ScInPbCl₆ in P312, uniaxial [0001] strain of +0.5% by HSE06 -> volume per atom 33.2 Å3/atom
Ca6SnSiO2 in P4/mmm, -1.2% biaxial strain in the (110) plane by r2SCAN -> volume per atom 21.3 Å3/atom
Sc₄C₃P in R-3m by PBEsol -> formation energy -0.53 eV atom⁻¹
RbFeF₆ in R-3 by PBEsol -> volume per atom 15.3 Å3/atom